{"compound": "Y3HfGa12", "space_group": "P4/mmm", "method": "r2SCAN", "density of states at the Fermi level with spin-orbit coupling [per eV per atom]": 0.36}